formula; space group; theory; volume per atom [Å³/atom]
InGeS3; P-31m; r²SCAN+rVV10; 22